Calculated properties

Calculations on diffusion of interstitial Fe in hexagonal MoP (space group P-6m2) with optB86b-vdW on r²SCAN geometries (remark: not checked against measurements) yield a migration barrier E$_m$ (∥ [001]) of 1.59 eV, a 3D migration barrier of 3.08 eV and a formation energy of the highest transition state for Fe migration, referenced to bulk Fe of 4.60 eV.

Calculations on Cd diffusing by the vacancy mechanism in orthorhombic Ni$_2$Si (space group Pnma) (on Ni's site, paired with a vacancy of Ni, axes b < a < c) with optB86b-vdW on r²SCAN geometries (remark: not checked against measurements; activation energies built on it missed their lab check) yield a migration barrier E$_m$ (∥ [100]) of 1.33 eV, an upper bound on the migration barrier within the (001) plane of 1.36 eV, an E$_m$ (3D), upper bound of 1.69 eV and a peak energy of the highest impurity–vacancy exchange step, measured from the most strongly bound impurity–vacancy pair of 1.07 eV.

Calculations on diffusion of the interstitial N along the coincidence interface of NiAl(110) with Si-terminated 3C-SiC(111) (matched at 10:14 surface cells, rotated by 10.9°, SiC strained by 1.4% and -0.6%) with RPBE (remark: the same calculation in r2SCAN missed its lab check; an idealized interface) yield a [001] migration barrier of 2.39 eV, a [1-10] migration barrier of 2.39 eV, a lowest activation energy for migration along the boundary minus that in the bulk of 1.98 eV and a migration barrier in the easiest direction minus the bulk's, plus the segregation energy of -0.68 eV.

Calculations on Na diffusing by the vacancy mechanism in cubic OsAl (space group Pm-3m) (on Al's site, paired with a vacancy of Al) with r²SCAN (remark: not checked against measurements; a lower, disordered structure isn't counted; activation energies built on it missed their lab check) yield a 3D migration barrier of 3.67 eV and a peak energy of the highest impurity–vacancy exchange step, measured from the most strongly bound impurity–vacancy pair of 3.67 eV.

With r²SCAN, we obtain for diffusion of interstitial Pd in orthorhombic TiSi (space group Pnma) (axes b < c < a) (remark: not checked against measurements) a migration barrier E$_m$ (∥ [010]) of 1.58 eV, a 3D migration barrier of 1.86 eV and a formation energy of the highest transition state for Pd migration, referenced to bulk Pd of 4.72 eV.

With RPBE on r²SCAN geometries, we obtain for Re diffusing by the vacancy mechanism in hexagonal Zr (space group P6$_3$/mmc) (on Zr's site, paired with a vacancy of Zr) (remark: not checked against measurements) a migration energy in the (001) plane of 1.02 eV, an E$_m$ (3D), upper bound of 1.17 eV, a peak energy of the highest impurity–vacancy exchange step, measured from the most strongly bound impurity–vacancy pair of 1.02 eV and a solute–vacancy binding enthalpy at 0 K (positive when the pair is bound) of 0.29 eV.

Calculations on Mo diffusing by the vacancy mechanism in hexagonal Pd$_2$Si (space group P-62m) (on Pd's site, paired with a vacancy of Pd) with RPBE on r²SCAN geometries (remark: not checked against measurements; activation energies built on it missed their lab check) yield a migration barrier E$_m$ (∥ [001]) of 1.32 eV, an E$_m$ (3D), upper bound of 1.54 eV and a peak energy of the highest impurity–vacancy exchange step, measured from the most strongly bound impurity–vacancy pair of 1.32 eV.

Calculations on Fe diffusing by the vacancy mechanism in hexagonal VN (space group P-6m2) (on V's site, paired with a vacancy of V) with r²SCAN (remark: not checked against measurements; activation energies built on it missed their lab check) yield a migration energy in the (001) plane of 2.24 eV, an E$_m$ (3D), upper bound of 2.70 eV and a peak energy of the highest impurity–vacancy exchange step, measured from the most strongly bound impurity–vacancy pair of 1.77 eV.